Relaxed structures from a DFT study of interstitial He at the C core of the basal 90° Shockley partial in SiC (P63mc)

They can include metastable forms and reference structures, such as a clean host or a free molecule. Learned potentials proposed many of the starting structures, and made any amorphous part.

The defect in the dipole's cell (C448HeSi448, charge -1, net moment 0.9 μB), relaxed in r2SCAN:
897
Lattice="19.5527 -20.1928 -1.5565 17.7566 20.1928 1.5522 0 0 12.3107" pbc="T T T"
C 8.889 -5.505 -0.066
C 17.577 -17.966 -0.014
Si 19.369 -17.341 -0.007
C 19.456 -15.448 -0.01
Si 15.943 -14.796 -0.011
Si 21.244 -14.826 -0.011
C 15.974 -12.905 -0.011
C 21.288 -12.921 -0.012
Si 14.21 -12.276 -0.012
Si 19.516 -12.289 -0.011
Si 24.856 -12.31 -0.018
C 14.206 -10.402 -0.013
C 19.523 -10.395 -0.011
C 24.867 -10.397 -0.013
Si 12.431 -9.791 -0.015
Si 17.745 -9.766 -0.012
Si 23.085 -9.755 -0.012
Si 28.433 -9.761 -0.015
C 12.412 -7.917 -0.02
C 17.721 -7.873 -0.012
C 23.076 -7.844 -0.01
C 28.442 -7.831 -0.008
Si 8.883 -7.354 -0.037
Si 14.172 -7.284 -0.014
Si 19.491 -7.241 -0.01
Si 24.858 -7.198 -0.009
Si 30.234 -7.206 -0.016
C 14.131 -5.406 -0.011
C 19.437 -5.351 -0.009
C 24.83 -5.286 -0.003
C 30.26 -5.29 -0.02
Si 10.644 -4.888 -0.021
Si 5.405 -4.814 -0.024
Si 15.876 -4.749 -0.008
Si 21.203 -4.706 -0.01
Si 32.08 -4.69 -0.011
Si 26.619 -4.618 0.031
C 10.652 -3.057 -0.012
C 5.484 -2.93 -0.023
C 15.776 -2.858 -0.001
C 21.088 -2.811 -0.012
C 32.162 -2.785 -0.016
Si 13.991 -2.255 0.001
Si 3.784 -2.238 0.008
Si 19.269 -2.198 -0.007
Si 24.644 -2.115 0.012
Si 30.374 -2.107 -0.029
C 13.79 -0.367 0.024
C 19.06 -0.312 -0.005
C 36.008 -0.306 -0.006
C 26.565 -2.685 0.091
C 4.047 -0.347 0.07
Si 5.923 0.243 0.123
Si 11.994 0.226 0.065
Si 27.171 0.537 0.37
Si 9.39 0.189 1.17
C 8.066 -3.028 1.357
Si 25.081 0.534 1.403
C 8.97 2.091 1.412
C 20.229 -17.981 1.533
Si 22.035 -17.364 1.536
C 22.12 -15.466 1.53
C 16.808 -15.432 1.527
Si 23.92 -14.851 1.524
Si 18.587 -14.811 1.527
C 13.329 -12.883 1.528
C 18.628 -12.912 1.527
C 23.958 -12.938 1.523
Si 16.861 -12.283 1.527
Si 22.182 -12.296 1.526
C 11.55 -10.411 1.525
C 16.862 -10.398 1.526
C 22.193 -10.393 1.527
C 27.541 -10.408 1.523
Si 9.774 -9.808 1.522
Si 15.087 -9.778 1.526
Si 20.41 -9.762 1.528
Si 25.761 -9.754 1.526
C 9.765 -7.943 1.51
C 15.064 -7.894 1.524
C 20.392 -7.861 1.529
C 25.762 -7.831 1.53
Si 11.53 -7.325 1.524
Si 16.826 -7.258 1.527
Si 22.168 -7.226 1.529
Si 27.549 -7.188 1.535
C 6.255 -5.458 1.514
C 11.508 -5.463 1.528
C 16.774 -5.372 1.53
C 22.12 -5.33 1.531
C 27.557 -5.268 1.547
Si 8.027 -4.877 1.454
Si 13.242 -4.788 1.527
Si 18.529 -4.727 1.53
Si 23.894 -4.675 1.533
Si 29.384 -4.656 1.533
C 2.884 -2.873 1.54
C 13.169 -2.898 1.539
C 18.416 -2.833 1.533
C 23.777 -2.781 1.535
C 29.453 -2.76 1.533
Si 6.362 -2.363 1.521
Si 11.397 -2.31 1.523
Si 16.615 -2.218 1.539
Si 21.941 -2.175 1.532
Si 33.116 -2.173 1.527
C 21.694 -0.292 1.53
C 33.359 -0.283 1.501
Si 19.896 0.328 1.539
Si 35.159 0.337 1.523
Si 29.927 0.396 1.525
C 14.389 2.179 1.548
C 19.726 2.221 1.541
Si 5.175 2.795 1.543
Si 10.762 2.757 1.516
Si 16.158 2.823 1.544
Si 21.471 2.865 1.539
Si 31.859 2.892 1.542
C 5.249 4.698 1.537
C 10.691 4.66 1.533
C 16.071 4.714 1.542
C 21.398 4.75 1.544
C 31.924 4.78 1.543
Si 7.055 5.308 1.511
Si 12.472 5.317 1.54
Si 17.841 5.356 1.542
Si 28.429 5.456 1.547
C 7.081 7.231 1.528
C 12.446 7.227 1.541
C 17.8 7.251 1.543
C 23.12 7.282 1.546
C 28.428 7.322 1.542
Si 10.656 7.854 1.539
Si 16.015 7.871 1.543
Si 21.343 7.887 1.544
Si 26.654 7.914 1.547
C 10.659 9.772 1.542
C 16.008 9.765 1.543
C 21.329 9.764 1.542
C 26.645 9.776 1.537
Si 14.229 10.402 1.544
Si 19.558 10.396 1.543
Si 24.869 10.382 1.539
C 24.866 12.249 1.533
C 14.251 12.308 1.547
C 19.571 12.286 1.544
Si 16.039 12.929 1.546
Si 21.346 12.898 1.541
C 16.094 14.822 1.549
C 21.387 14.778 1.542
Si 17.889 15.449 1.549
Si 27.661 -2.092 1.607
C 11.162 -0.423 1.585
C 1.338 -0.318 1.55
C 16.401 -0.331 1.554
Si 3.143 0.304 1.567
Si 14.584 0.286 1.575
C 3.349 2.193 1.551
C 30.083 2.288 1.557
C 24.911 2.386 1.551
Si 26.664 2.99 1.602
C 26.667 4.846 1.573
Si 23.149 5.403 1.55
C 18.001 17.344 1.554
Si 16.253 17.995 1.552
C 28.156 -0.24 1.737
C 6.724 -0.531 1.753
C 8.235 -0.522 2.458
Si 8.797 -2.35 2.901
Si 8.883 -7.34 3.044
C 8.877 -5.479 3.018
Si 10.616 -4.828 3.047
Si 24.685 -2.119 3.044
C 30.819 -0.25 3.014
C 24.411 -0.237 3.001
Si 22.556 0.36 3.049
Si 7.929 2.721 2.981
C 7.954 4.644 3.028
C 17.573 -17.965 3.066
Si 19.364 -17.342 3.068
C 19.454 -15.448 3.068
Si 15.953 -14.785 3.066
Si 21.243 -14.823 3.068
C 15.981 -12.898 3.067
C 21.287 -12.919 3.065
Si 14.212 -12.279 3.068
Si 19.515 -12.289 3.066
Si 24.857 -12.312 3.059
C 14.208 -10.405 3.066
C 19.522 -10.395 3.067
C 24.868 -10.398 3.065
Si 12.434 -9.796 3.063
Si 17.744 -9.768 3.066
Si 23.085 -9.756 3.066
Si 28.433 -9.76 3.065
C 12.419 -7.927 3.058
C 17.721 -7.874 3.067
C 23.077 -7.845 3.068
C 28.442 -7.831 3.074
Si 14.174 -7.285 3.062
Si 19.49 -7.242 3.068
Si 24.859 -7.199 3.069
Si 30.234 -7.206 3.076
C 14.134 -5.407 3.062
C 19.436 -5.352 3.07
C 24.832 -5.289 3.069
C 30.262 -5.29 3.084
Si 5.405 -4.821 3.063
Si 15.877 -4.749 3.069
Si 21.201 -4.708 3.07
Si 32.086 -4.698 3.074
Si 26.622 -4.621 3.076
C 5.489 -2.945 3.071
C 10.57 -2.932 3.053
C 15.777 -2.856 3.076
C 21.082 -2.816 3.07
C 32.181 -2.804 3.078
C 26.572 -2.689 3.079
Si 13.988 -2.254 3.082
Si 3.778 -2.249 3.08
Si 19.266 -2.199 3.073
Si 30.412 -2.112 3.07
C 3.96 -0.353 3.111
C 13.728 -0.372 3.133
C 19.049 -0.315 3.072
C 35.996 -0.303 3.075
Si 5.747 0.238 3.141
Si 0.499 0.323 3.094
Si 17.252 0.311 3.084
Si 32.563 0.361 3.051
C 6.058 2.129 3.069
C 11.694 2.128 3.093
C 17.073 2.205 3.081
C 22.355 2.247 3.08
C 32.71 2.255 3.076
C 27.526 2.376 3.148
Si 13.466 2.792 3.091
Si 18.828 2.844 3.078
Si 24.072 2.929 3.1
Si 34.487 2.871 3.077
Si 29.278 2.997 3.092
C 13.385 4.688 3.081
C 18.743 4.731 3.08
C 24.032 4.801 3.1
C 29.302 4.85 3.082
Si 9.758 5.277 3.066
Si 15.162 5.339 3.082
Si 20.503 5.374 3.082
Si 25.785 5.443 3.106
Si 31.074 5.435 3.082
C 9.761 7.208 3.076
C 15.126 7.241 3.082
C 20.465 7.262 3.082
C 25.772 7.311 3.09
Si 7.979 7.863 3.071
Si 13.335 7.861 3.082
Si 18.685 7.878 3.081
Si 23.996 7.903 3.085
Si 29.314 7.917 3.082
C 13.333 9.767 3.083
C 18.673 9.765 3.081
C 23.984 9.769 3.079
Si 11.553 10.419 3.082
Si 16.899 10.399 3.082
Si 22.212 10.39 3.08
C 11.568 12.342 3.085
C 16.918 12.296 3.084
C 22.216 12.269 3.079
Si 18.698 12.918 3.083
Si 23.99 12.867 3.072
Si 13.366 12.951 3.084
C 13.411 14.85 3.085
C 18.751 14.806 3.086
Si 20.536 15.427 3.083
Si 15.22 15.466 3.087
C 15.326 17.363 3.088
Si 18.906 17.98 3.094
Si 11.884 0.21 3.175
He 9.919 0.828 3.181
Si 27.878 0.563 3.443
Si 8.28 0.212 4.313
C 8.051 -3.006 4.493
Si 29.969 0.539 4.472
C 8.763 2.098 4.529
C 20.227 -17.978 4.608
Si 22.034 -17.358 4.613
C 22.12 -15.463 4.605
C 16.806 -15.435 4.606
Si 23.918 -14.851 4.598
Si 18.587 -14.81 4.608
C 13.326 -12.89 4.607
C 18.627 -12.912 4.606
C 23.958 -12.937 4.599
Si 16.861 -12.282 4.607
Si 22.182 -12.296 4.603
C 11.551 -10.411 4.602
C 16.862 -10.397 4.606
C 22.193 -10.393 4.605
C 27.539 -10.408 4.601
Si 9.775 -9.809 4.597
Si 15.087 -9.775 4.604
Si 20.411 -9.761 4.605
Si 25.761 -9.753 4.604
C 9.766 -7.945 4.582
C 15.063 -7.891 4.603
C 20.394 -7.86 4.606
C 25.761 -7.829 4.608
Si 11.529 -7.322 4.587
Si 16.825 -7.257 4.605
Si 22.171 -7.223 4.607
Si 27.544 -7.179 4.613
C 6.255 -5.464 4.596
C 11.507 -5.457 4.579
C 16.773 -5.372 4.608
C 22.126 -5.325 4.608
C 27.535 -5.245 4.625
Si 8.018 -4.867 4.554
Si 13.249 -4.799 4.601
Si 18.528 -4.727 4.609
Si 23.904 -4.669 4.607
Si 29.339 -4.606 4.609
C 2.886 -2.868 4.621
C 13.185 -2.919 4.609
C 18.414 -2.834 4.612
C 23.811 -2.766 4.599
C 29.337 -2.632 4.605
Si 11.417 -2.364 4.624
Si 6.365 -2.305 4.609
Si 16.615 -2.218 4.616
Si 21.952 -2.173 4.602
Si 33.126 -2.174 4.609
C 1.353 -0.319 4.642
C 16.413 -0.331 4.623
C 21.695 -0.293 4.579
C 33.358 -0.283 4.607
Si 14.607 0.288 4.641
Si 19.895 0.328 4.601
Si 35.157 0.339 4.618
Si 25.12 0.387 4.6
C 3.361 2.188 4.636
C 14.405 2.181 4.625
C 19.722 2.22 4.616
C 24.958 2.285 4.632
C 30.141 2.389 4.62
Si 10.69 2.697 4.612
Si 5.194 2.783 4.632
Si 16.166 2.826 4.622
Si 21.464 2.865 4.617
Si 31.893 2.936 4.618
C 10.657 4.625 4.614
C 5.256 4.688 4.617
C 16.076 4.715 4.62
C 21.395 4.751 4.62
C 26.664 4.833 4.648
C 31.942 4.808 4.619
Si 7.062 5.295 4.59
Si 12.456 5.299 4.617
Si 17.843 5.357 4.62
Si 23.143 5.416 4.627
Si 28.429 5.446 4.631
C 7.083 7.224 4.606
C 12.439 7.218 4.619
C 17.802 7.252 4.621
C 23.116 7.29 4.624
C 28.428 7.315 4.623
Si 10.654 7.855 4.616
Si 16.016 7.871 4.62
Si 21.341 7.89 4.621
Si 26.654 7.913 4.626
C 10.658 9.773 4.619
C 16.008 9.766 4.621
C 21.328 9.766 4.619
C 26.645 9.774 4.615
Si 14.23 10.405 4.621
Si 19.557 10.396 4.621
Si 24.87 10.384 4.616
C 14.251 12.311 4.623
C 19.57 12.285 4.622
C 24.867 12.254 4.611
Si 16.039 12.93 4.623
Si 21.345 12.897 4.619
C 16.094 14.823 4.625
C 21.385 14.776 4.62
Si 17.889 15.451 4.626
C 18 17.348 4.632
Si 16.25 17.996 4.629
Si 27.381 -2.064 4.673
C 6.561 -0.412 4.694
Si 3.169 0.299 4.667
Si 26.67 2.972 4.674
C 11.047 -0.536 4.831
C 26.893 -0.233 4.798
C 9.483 -0.548 5.494
Si 8.973 -2.383 5.963
C 17.577 -17.966 6.141
Si 19.369 -17.341 6.148
C 19.456 -15.448 6.145
Si 15.943 -14.796 6.145
Si 21.244 -14.825 6.144
C 15.974 -12.905 6.144
C 21.288 -12.92 6.144
Si 14.21 -12.276 6.143
Si 19.516 -12.289 6.144
Si 24.855 -12.309 6.138
C 14.206 -10.402 6.142
C 19.523 -10.395 6.144
C 24.866 -10.396 6.142
Si 12.431 -9.791 6.14
Si 17.745 -9.766 6.144
Si 23.085 -9.755 6.144
Si 28.433 -9.76 6.141
C 12.412 -7.916 6.135
C 17.721 -7.873 6.144
C 23.076 -7.844 6.146
C 28.442 -7.831 6.147
Si 8.883 -7.353 6.118
Si 14.172 -7.283 6.142
Si 19.491 -7.241 6.146
Si 24.858 -7.198 6.147
Si 30.234 -7.206 6.139
C 8.889 -5.504 6.089
C 14.131 -5.406 6.145
C 19.437 -5.351 6.147
C 30.26 -5.29 6.135
Si 10.643 -4.887 6.134
Si 5.405 -4.814 6.134
Si 15.875 -4.749 6.147
Si 21.203 -4.706 6.146
Si 32.08 -4.69 6.144
C 10.651 -3.056 6.143
C 5.483 -2.93 6.137
C 21.088 -2.811 6.144
C 32.162 -2.785 6.139
Si 19.269 -2.198 6.149
Si 30.374 -2.107 6.127
C 24.234 -0.261 6.103
C 36.008 -0.306 6.15
C 30.64 -0.217 6.079
Si 22.491 0.35 6.129
Si 32.497 0.372 6.125
C 11.692 2.123 6.149
Si 7.937 2.733 6.101
C 7.954 4.653 6.133
Si 9.757 5.286 6.149
Si 7.979 7.864 6.149
C 24.83 -5.286 6.152
Si 26.619 -4.618 6.186
C 15.776 -2.857 6.154
C 26.565 -2.685 6.246
Si 13.99 -2.254 6.156
Si 3.783 -2.238 6.166
Si 24.644 -2.115 6.167
C 13.789 -0.365 6.18
C 4.042 -0.346 6.23
C 19.059 -0.313 6.152
Si 11.993 0.229 6.226
Si 0.493 0.324 6.167
Si 17.246 0.311 6.166
C 6.088 2.141 6.189
C 17.071 2.204 6.163
C 22.346 2.246 6.151
C 32.698 2.255 6.155
C 27.516 2.354 6.226
Si 13.468 2.795 6.155
Si 18.828 2.841 6.159
Si 24.067 2.933 6.154
Si 29.271 2.946 6.175
Si 34.481 2.866 6.157
C 13.385 4.689 6.156
C 18.743 4.729 6.159
C 24.03 4.803 6.158
C 29.295 4.82 6.168
Si 15.162 5.339 6.157
Si 20.503 5.372 6.16
Si 25.785 5.442 6.18
Si 31.067 5.422 6.159
C 9.761 7.213 6.154
C 15.126 7.24 6.158
C 20.465 7.261 6.16
C 25.771 7.309 6.166
Si 13.336 7.86 6.157
Si 18.685 7.878 6.16
Si 23.996 7.902 6.162
Si 29.314 7.918 6.159
C 13.334 9.765 6.159
C 18.673 9.764 6.16
C 23.984 9.769 6.156
Si 11.555 10.414 6.159
Si 16.898 10.399 6.161
Si 22.212 10.389 6.158
C 11.574 12.331 6.163
C 16.918 12.297 6.162
C 22.216 12.268 6.157
Si 13.368 12.948 6.164
Si 18.698 12.918 6.161
Si 23.991 12.865 6.152
C 13.416 14.846 6.167
C 18.751 14.807 6.163
Si 20.536 15.429 6.162
Si 15.223 15.466 6.166
C 15.332 17.363 6.169
Si 18.908 17.981 6.175
Si 5.914 0.246 6.286
Si 27.171 0.537 6.525
Si 9.401 0.209 7.35
C 8.069 -3.027 7.513
Si 8.028 -4.876 7.609
Si 25.081 0.534 7.559
C 8.964 2.099 7.571
C 20.228 -17.98 7.689
Si 22.034 -17.363 7.692
C 22.12 -15.465 7.686
C 16.808 -15.432 7.682
Si 18.586 -14.811 7.682
Si 23.92 -14.85 7.68
C 13.329 -12.883 7.683
C 18.628 -12.912 7.683
C 23.957 -12.937 7.678
Si 16.861 -12.283 7.682
Si 22.182 -12.295 7.682
C 11.551 -10.411 7.68
C 16.862 -10.398 7.682
C 22.192 -10.393 7.683
C 27.541 -10.407 7.679
Si 9.774 -9.808 7.678
Si 15.087 -9.777 7.681
Si 20.41 -9.762 7.683
Si 25.761 -9.754 7.681
C 9.765 -7.943 7.664
C 15.064 -7.893 7.68
C 20.392 -7.861 7.684
C 25.762 -7.831 7.685
Si 11.53 -7.325 7.679
Si 16.825 -7.257 7.683
Si 22.168 -7.226 7.685
Si 27.549 -7.188 7.69
C 6.256 -5.457 7.669
C 11.509 -5.464 7.682
C 16.773 -5.371 7.686
C 22.12 -5.33 7.686
C 27.557 -5.268 7.702
Si 13.242 -4.787 7.682
Si 18.528 -4.726 7.686
Si 23.894 -4.675 7.689
Si 29.384 -4.656 7.688
C 2.884 -2.873 7.697
C 13.167 -2.896 7.694
C 18.414 -2.833 7.688
C 23.777 -2.781 7.691
C 29.453 -2.76 7.689
Si 6.368 -2.358 7.679
Si 11.394 -2.31 7.678
Si 16.612 -2.217 7.695
Si 21.941 -2.175 7.688
Si 33.116 -2.173 7.683
C 11.152 -0.421 7.745
C 1.337 -0.318 7.707
C 16.395 -0.331 7.712
C 21.694 -0.292 7.685
C 33.359 -0.283 7.656
Si 3.143 0.305 7.727
Si 14.573 0.285 7.737
Si 19.897 0.328 7.695
Si 35.158 0.337 7.679
Si 29.927 0.396 7.68
C 3.348 2.194 7.709
C 14.385 2.178 7.706
C 19.727 2.221 7.697
C 30.083 2.288 7.713
C 24.911 2.386 7.706
Si 5.173 2.797 7.702
Si 10.749 2.759 7.675
Si 16.156 2.821 7.701
Si 21.471 2.865 7.695
Si 31.859 2.893 7.698
C 5.248 4.699 7.694
C 10.688 4.662 7.688
C 16.07 4.712 7.698
C 21.398 4.75 7.7
C 26.667 4.846 7.728
C 31.924 4.78 7.698
Si 7.054 5.312 7.669
Si 12.47 5.316 7.695
Si 17.84 5.355 7.698
Si 23.149 5.403 7.706
Si 28.429 5.456 7.703
C 7.08 7.233 7.685
C 12.446 7.227 7.697
C 17.8 7.25 7.698
C 23.12 7.282 7.702
C 28.428 7.322 7.697
Si 10.656 7.855 7.694
Si 16.014 7.87 7.698
Si 21.343 7.887 7.699
Si 26.654 7.914 7.702
C 10.659 9.773 7.698
C 16.007 9.764 7.699
C 21.329 9.764 7.697
C 26.645 9.776 7.692
Si 14.229 10.402 7.7
Si 19.558 10.396 7.698
Si 24.869 10.382 7.694
C 24.866 12.25 7.689
C 14.251 12.308 7.702
C 19.571 12.286 7.699
Si 16.039 12.929 7.702
Si 21.346 12.898 7.697
C 16.094 14.822 7.704
C 21.387 14.778 7.698
Si 17.889 15.449 7.704
C 18.001 17.344 7.71
Si 16.253 17.995 7.708
Si 27.661 -2.092 7.762
Si 26.664 2.99 7.757
C 6.738 -0.523 7.913
C 28.156 -0.24 7.892
C 8.272 -0.526 8.621
Si 8.805 -2.356 9.056
Si 7.939 2.722 9.13
C 17.573 -17.965 9.221
Si 19.363 -17.342 9.223
C 19.454 -15.447 9.223
Si 15.953 -14.785 9.222
Si 21.242 -14.823 9.223
C 15.981 -12.898 9.222
C 21.287 -12.919 9.221
Si 14.212 -12.279 9.223
Si 19.515 -12.289 9.222
Si 24.857 -12.312 9.215
C 14.208 -10.405 9.221
C 19.522 -10.395 9.222
C 24.868 -10.398 9.22
Si 12.434 -9.796 9.218
Si 17.744 -9.767 9.222
Si 23.086 -9.756 9.222
Si 28.433 -9.76 9.221
C 12.419 -7.927 9.213
C 17.72 -7.874 9.222
C 23.077 -7.845 9.223
C 28.442 -7.831 9.229
Si 8.883 -7.341 9.198
Si 14.174 -7.284 9.217
Si 19.49 -7.242 9.223
Si 24.859 -7.199 9.224
Si 30.234 -7.206 9.231
C 8.878 -5.481 9.172
C 14.133 -5.407 9.217
C 19.436 -5.352 9.225
C 24.832 -5.289 9.225
C 30.262 -5.29 9.239
Si 5.407 -4.819 9.218
Si 10.617 -4.832 9.202
Si 15.875 -4.747 9.224
Si 21.201 -4.708 9.225
Si 32.086 -4.698 9.23
Si 26.622 -4.621 9.231
C 5.492 -2.942 9.226
C 10.573 -2.937 9.208
C 15.772 -2.853 9.231
C 21.082 -2.815 9.225
C 32.181 -2.804 9.234
C 26.572 -2.688 9.234
Si 3.781 -2.247 9.235
Si 13.98 -2.248 9.238
Si 19.266 -2.199 9.228
Si 24.685 -2.119 9.199
Si 30.412 -2.112 9.225
C 19.048 -0.315 9.227
C 30.819 -0.25 9.17
C 35.996 -0.303 9.231
C 24.411 -0.237 9.156
Si 17.25 0.311 9.239
Si 22.557 0.36 9.204
Si 32.562 0.361 9.206
C 6.064 2.132 9.225
C 11.662 2.12 9.243
C 17.073 2.205 9.237
C 22.356 2.247 9.236
C 32.71 2.255 9.231
Si 13.453 2.782 9.245
Si 18.827 2.843 9.234
Si 34.487 2.871 9.232
Si 29.278 2.997 9.247
C 7.954 4.644 9.184
C 13.378 4.681 9.236
C 18.743 4.73 9.236
C 29.302 4.85 9.237
Si 9.758 5.279 9.222
Si 15.158 5.335 9.238
Si 20.502 5.373 9.237
Si 31.074 5.435 9.237
C 9.761 7.209 9.232
C 15.124 7.238 9.237
C 20.464 7.262 9.237
C 25.772 7.31 9.245
Si 7.979 7.864 9.227
Si 13.334 7.86 9.238
Si 18.684 7.878 9.237
Si 23.996 7.903 9.24
Si 29.314 7.917 9.237
C 13.333 9.767 9.239
C 18.673 9.764 9.237
C 23.984 9.769 9.234
Si 11.553 10.419 9.237
Si 16.899 10.399 9.238
Si 22.212 10.39 9.235
C 11.568 12.342 9.241
C 16.918 12.296 9.24
C 22.217 12.269 9.234
Si 18.698 12.918 9.239
Si 23.99 12.868 9.228
Si 13.366 12.951 9.239
C 13.411 14.85 9.241
C 18.751 14.806 9.242
Si 20.536 15.427 9.239
Si 15.22 15.466 9.242
C 15.326 17.363 9.244
C 3.967 -0.351 9.266
C 13.701 -0.366 9.292
Si 5.759 0.242 9.301
Si 11.819 0.22 9.339
Si 0.498 0.324 9.25
C 27.526 2.376 9.303
Si 24.073 2.929 9.256
C 24.032 4.801 9.255
Si 25.785 5.443 9.262
Si 18.906 17.981 9.25
Si 27.878 0.563 9.598
Si 8.333 0.214 10.443
C 8.054 -3.009 10.646
Si 29.969 0.539 10.627
C 9.766 -7.946 10.737
Si 11.529 -7.323 10.743
C 11.507 -5.459 10.735
Si 8.019 -4.869 10.708
C 21.695 -0.293 10.734
C 8.794 2.081 10.66
Si 7.063 5.294 10.745
C 20.227 -17.978 10.762
Si 22.035 -17.358 10.767
C 22.12 -15.463 10.76
C 16.806 -15.435 10.761
Si 23.919 -14.851 10.754
Si 18.587 -14.81 10.763
C 13.326 -12.89 10.762
C 18.627 -12.912 10.761
C 23.958 -12.938 10.754
Si 16.861 -12.282 10.762
Si 22.182 -12.296 10.759
C 11.551 -10.411 10.758
C 16.861 -10.397 10.761
C 22.193 -10.394 10.76
C 27.54 -10.409 10.756
Si 9.775 -9.809 10.753
Si 15.086 -9.775 10.759
Si 20.411 -9.762 10.761
Si 25.761 -9.753 10.759
C 15.063 -7.891 10.758
C 20.394 -7.86 10.762
C 25.761 -7.829 10.763
Si 16.825 -7.257 10.76
Si 22.171 -7.223 10.762
Si 27.544 -7.179 10.768
C 6.256 -5.465 10.75
C 16.773 -5.371 10.763
C 22.126 -5.325 10.763
C 27.535 -5.245 10.781
Si 13.248 -4.799 10.757
Si 18.528 -4.726 10.764
Si 23.905 -4.669 10.762
Si 29.339 -4.606 10.765
C 2.886 -2.868 10.775
C 13.183 -2.919 10.766
C 18.413 -2.834 10.767
C 23.811 -2.766 10.754
C 29.337 -2.632 10.761
Si 11.415 -2.365 10.778
Si 6.372 -2.299 10.762
Si 16.613 -2.217 10.77
Si 21.952 -2.173 10.757
Si 33.126 -2.174 10.764
Si 27.381 -2.064 10.829
C 6.589 -0.404 10.843
C 1.355 -0.318 10.796
C 16.408 -0.331 10.777
C 33.358 -0.283 10.762
Si 3.172 0.299 10.821
Si 14.598 0.286 10.792
Si 19.895 0.328 10.756
Si 35.157 0.339 10.774
Si 25.12 0.387 10.755
C 3.364 2.189 10.791
C 14.4 2.18 10.777
C 19.722 2.22 10.771
C 24.958 2.285 10.787
C 30.141 2.389 10.776
Si 10.682 2.684 10.755
Si 5.198 2.783 10.787
Si 16.163 2.824 10.775
Si 21.464 2.865 10.772
Si 31.893 2.936 10.773
Si 26.67 2.972 10.83
C 10.656 4.619 10.767
C 5.256 4.688 10.773
C 16.074 4.714 10.775
C 21.395 4.751 10.776
C 26.665 4.833 10.804
C 31.942 4.808 10.774
Si 12.452 5.295 10.773
Si 17.842 5.356 10.775
Si 23.143 5.416 10.782
Si 28.429 5.446 10.786
C 7.084 7.223 10.762
C 12.438 7.215 10.774
C 17.801 7.251 10.776
C 23.116 7.29 10.779
C 28.428 7.315 10.778
Si 10.654 7.854 10.771
Si 16.015 7.87 10.775
Si 21.341 7.89 10.776
Si 26.654 7.913 10.781
C 10.658 9.773 10.775
C 16.008 9.765 10.776
C 21.328 9.766 10.775
C 26.645 9.774 10.77
Si 14.23 10.404 10.776
Si 19.557 10.396 10.776
Si 24.87 10.384 10.771
C 14.251 12.311 10.778
C 19.57 12.285 10.777
C 24.867 12.254 10.766
Si 16.039 12.93 10.778
Si 21.345 12.897 10.774
C 16.094 14.823 10.78
C 21.387 14.777 10.776
Si 17.889 15.451 10.781
C 18 17.348 10.787
Si 16.249 17.996 10.785
C 11.028 -0.536 10.984
C 26.894 -0.233 10.954
C 9.482 -0.561 11.653
Si 8.972 -2.392 12.119
C 30.64 -0.217 12.235
Si 7.95 2.721 12.25
C 24.234 -0.261 12.259
Si 0.493 0.325 12.321
Si 17.247 0.311 12.318
Si 22.491 0.35 12.284
Si 32.497 0.372 12.281
C 6.096 2.139 12.341
C 11.693 2.12 12.295
C 17.071 2.204 12.316
C 22.346 2.246 12.306
C 32.698 2.255 12.31
Si 13.468 2.794 12.308
Si 18.828 2.841 12.313
Si 24.067 2.933 12.309
Si 29.271 2.946 12.33
Si 34.48 2.866 12.313
C 7.958 4.645 12.284
C 13.385 4.688 12.312
C 18.743 4.729 12.314
C 24.03 4.803 12.314
C 29.295 4.82 12.323
Si 9.759 5.282 12.302
Si 15.162 5.338 12.312
Si 20.503 5.372 12.315
Si 25.785 5.442 12.336
Si 31.067 5.422 12.315
C 9.762 7.21 12.309
C 15.126 7.24 12.314
C 20.465 7.261 12.315
C 25.771 7.309 12.322
Si 7.98 7.863 12.303
Si 13.335 7.859 12.312
Si 18.685 7.878 12.315
Si 23.996 7.902 12.317
Si 29.314 7.918 12.314
C 13.334 9.765 12.314
C 18.673 9.764 12.315
C 23.984 9.769 12.311
Si 11.555 10.414 12.315
Si 16.899 10.399 12.315
Si 22.212 10.389 12.313
C 11.574 12.331 12.318
C 16.918 12.297 12.317
C 22.217 12.268 12.312
Si 13.368 12.948 12.319
Si 18.699 12.918 12.316
Si 23.991 12.864 12.306
C 13.416 14.846 12.323
C 18.751 14.807 12.318
Si 20.536 15.429 12.317
Si 15.223 15.466 12.321
C 15.332 17.363 12.324
Si 18.909 17.981 12.329
C 27.516 2.354 12.382
